Computed values

The reaction Mo(NMe2)4 → C8H23MoN4* + H* (by C-H scission; Mo(NMe2)4 = tetrakis(dimethylamido)molybdenum) on bare Ru(0001) surface (A = 1.01 nm² per cell) was studied in optB88-vdW//r²SCAN+rVV10 (remark: not checked against measurements), where its energy of the adsorbed products relative to the separated reactants equals -4.12 eV.

NH* dissociation to H* and N* on the Mo(321) surface was studied in optB88-vdW//rev-vdW-DF2 (remark: not checked against measurements), where its reaction energy for separately adsorbed reactants and products equals -0.27 eV.